[r²SCAN] C4 Hf5 N1 [No. 71]: formation energy from the elements = -1.32 eV per atom
[PBEsol] β-pyrochlore CsW₂O₆: formation energy from the elements = -2.23 eV per atom
[HSE06] CuBSeS [I212121]: formation energy from the elements = -0.34 eV per atom
[r²SCAN] C3 Nb2 Y2 [No. 12]: formation energy from the elements = -0.58 eV per atom
[r²SCAN] Ba1 O11 Ta4 [No. 182]: formation energy from the elements = -3.19 eV per atom
[HSE06+D3] I2 Nd2 Si1 [No. 166]: formation energy from the elements = -1.34 eV per atom
[r2SCAN+U] CdNi7Ge12O32 [Cm]: formation energy from the elements = -1.67 eV per atom
[PBE0] Hf1 O4 Sn1 [No. 13]: formation energy from the elements = -2.65 eV per atom
[r²SCAN] Nb4 Re1 [No. 166]: formation energy from the elements = -0.20 eV per atom
[r²SCAN] CaCu5-type YCu₅ [No. 191]: formation energy from the elements = -0.20 eV per atom
[r2SCANh] Cu18 O36 Sc17 V1 [No. 164]: formation energy from the elements = -2.60 eV per atom
[r2SCAN+rVV10] Hg3Cd8OsSe12 [P1]: formation energy from the elements = -0.41 eV per atom
[r²SCAN] Hf2ZrO [Cc]: formation energy from the elements = -1.48 eV per atom
[PBEsol] Ag1 In8 [No. 139]: formation energy from the elements = 0.02 eV per atom
[r2SCAN+rVV10] LiZn2AlSe4 [I-42m]: formation energy from the elements = -1.03 eV per atom
[r²SCAN] Y3Zn7Ga4 [C2/m]: formation energy from the elements = -0.49 eV per atom
[HSEsol] Ba1 Hg7 S16 Sr8 [No. 2]: formation energy from the elements = -1.37 eV per atom
[r2SCANh] Bi7 O44 Ti16 Y1 [No. 1]: formation energy from the elements = -2.86 eV per atom
[r2SCAN+rVV10] Au1 Ge1 Te1 [No. 31]: formation energy from the elements = -0.02 eV per atom
[r²SCAN] Si1 W2 [No. 140]: formation energy from the elements = -0.14 eV per atom
[r2SCAN+rVV10] LiDyW2O8 [P2/c]: formation energy from the elements = -2.80 eV per atom
[r²SCAN] LiBaSb [P4/nmm]: formation energy from the elements = -1.15 eV per atom
[HSE06] K2 Li1 Nb1 O4 [No. 14]: formation energy from the elements = -2.32 eV per atom
[r²SCAN] Li2 O9 W2 Zn2 [No. 165]: formation energy from the elements = -2.18 eV per atom
[r²SCAN] Nb2Te2S [P21/m]: formation energy from the elements = -0.74 eV per atom
[r2SCAN+rVV10] Al1 C3 La3 [No. 51]: formation energy from the elements = -0.37 eV per atom
[PBEsol] Pr2CuGa3 [P3m1]: formation energy from the elements = -0.57 eV per atom
[r2SCAN+rVV10] Co2 Nb4 Pd1 S12 [No. 12]: formation energy from the elements = -0.97 eV per atom
[r2SCAN+rVV10] C4 Sc5 Ta1 [No. 12]: formation energy from the elements = -0.70 eV per atom
[r²SCAN] Zr3Tc2Ag [P4/mmm]: formation energy from the elements = -0.35 eV per atom
[r²SCAN] Hf1 N2 Ta1 [No. 123]: formation energy from the elements = -1.42 eV per atom
[r2SCAN+rVV10] S1 Te1 Tl1 [No. 1]: formation energy from the elements = -0.22 eV per atom